monoclinic (P21/c) Hf0.5Zr0.5O2 with N on 1.56% of the anion sites and F on 1.56% of the anion sites, relaxed lattice parameters and positions (zero stress), one Hf16Zr16O62NF SQS, no configurational averaging / PBEsol (remark: not checked against measurements) / calculated band gap (counting any defect levels): 3.6 eV
a parallel bilayer of InSe in AbbA BccB stacking, at -1% biaxial strain, sites lettered from the bottom, anions in capitals / optB86b-vdW (remark: not checked against measurements) / calculated band gap: 1.2 eV